Within r2SCAN+rVV10, trimethylaluminium adsorbed on a full inhibitor layer of acetic acid (bound by AcOH + OH* → C2H3O2* + H2O; 5.4 per nm²), less one molecule per cell, on amorphous Al$_{2}$O$_{3}$ with 7.2 OH/nm² (1.11 nm² supercell) (remark: one patch of a glass that a learned potential made; the reference layer relaxed to a lower form; the slab has a lower form) is found to have a shortest Al–O distance between the molecule and an inhibitor (Al in the molecule, O in the inhibitor) of 1.93 angstrom, a h(Al) of the precursor above the uppermost heavy atom of the unperturbed layer of -0.5 angstrom and an adsorbate net charge from Bader analysis of 0.02 e.